DFT results

ZrGeSeTe3 (Cmc2_1) | r²SCAN+D3(BJ) | mean electron effective mass 0.43 electron masses
1T-NbS2 (P-3m1) | PET-OMAD-S (machine-learned potential) (remark: doubtful: it includes the strain energy of another functional's geometry) | energy relative to the R3m structure 20.74 meV/atom
Ag3BiSe4 (Pc) | PET-OMat-S (machine-learned potential) | volume 29.2 Å³ per atom
ScAg2O4 (I41/a) | SevenNet-l3i5 (machine-learned potential) | formation energy -1.20 eV per atom
NiAuCu3In (P-6m2) | PBEsol+SOC | density of states within about 0.2 eV of the Fermi level 0.402 states/eV per atom
BaSrAg2P2 (P-3m1) | DFT (PBEsol) | formation energy -0.79 eV per atom
Ag3Te6BrCl2 (P1), under an applied pressure of 6 GPa | HSE06 hybrid DFT | volume 25.0 Å³ per atom
Sc3InO6 (R3), using the Sc3VO6 cell parameters | evGW0@r²SCAN | onset of strong absorption (10 per μm) 6.784 eV | reflectance at 589 nm 10.73 % | refractive index at 589 nm 1.974 | extinction coefficient at 589 nm 0.000 | refractive index at 193 nm 2.573 | extinction coefficient at 193 nm 0.015
Ru2Ir9Co (P4/mmm) | SCAN+rVV10 | net magnetic moment 0.17 μB per atom
Rh2Ni3 (Immm), (001)-plane biaxial strain: +0.75% | DFT (PBEsol) | lattice constant a 2.621 Å | lattice constant b 3.537 Å | lattice constant c 12.72 Å | density 10.75 g/cm³ | mean distance to the nearest neighbour 2.514 Å | shortest distance from Ni to its first shell of neighbours 2.505 Å
GeS2 (I-42d), +2% biaxial strain in (100), no Poisson relaxation | HSE06 hybrid DFT (remark: doubtful) | mean electron effective mass 0.52 electron masses
SnNS3 (R-3), -3.6% [11-20] uniaxial strain, lateral dimensions fixed | vdW-DF-cx | theoretical band gap 0.00 eV
Mn2PdNi6 (C2/m) | DFT (PBEsol) | net magnetic moment 1.08 μB per atom
PbCa3O4 (Pm-3m) | HSE06 hybrid DFT | Poisson's ratio (Hill average) 0.243 | longitudinal speed of sound in a polycrystal 5.910 km/s | transverse speed of sound in a polycrystal 3.445 km/s | elastic Debye temperature 461.0 K
C6H3F3 (C2/c), under an applied pressure of 3 GPa | HSE12 | mean electron effective mass 2.37 electron masses
SrPdPb3 (I4mm), on the lattice of SrPdSn3 | PET-OMat-S (machine-learned potential) | shear modulus (Hill average) 6.06 GPa | Young's modulus (Hill average) 17.69 GPa | elastic constant C11 80.42 GPa | elastic constant C12 67.27 GPa | elastic constant C13 72.24 GPa | elastic constant C33 89.85 GPa
AuNi2VS4 (P-42m) | PBEsol+DMFT | largest lasting moment of a d shell in the paramagnet 0.399 μB | largest instantaneous moment of a d shell 1.772 μB | mass enhancement of the quasiparticles 1.805
Mo2ReS3Se3 (Cm) | r²SCAN+D3(BJ) | formation energy -0.70 eV per atom
V5Se2 (I4/mmm) | r²SCAN+D3(BJ) | lowest optical phonon at the zone centre (negative if imaginary) 24.61 cm⁻¹
NiTi2Te4 (C2/m) | r²SCAN+rVV10 | volume 22.6 Å³ per atom
WPt5 (P4/mmm), using the CrPt5 cell parameters | MACE-MPA-0 (machine-learned potential) | bulk modulus 317 GPa
Mn6Al2O (P-3m1) | r2SCAN meta-GGA (remark: doubtful) | formation energy -0.45 eV per atom
GdOCl (P4/nmm), +1.5% uniaxial strain along [001] | DFT (PBEsol) | largest spin moment on one atom 6.780 μB | energy relative to the unstrained cell 0.569 meV/atom | uniaxial stress, positive in tension 0.827 GPa
Y2NiPtGa4Al8 (I4/mmm) | DFT (PBEsol) | formation energy -0.58 eV per atom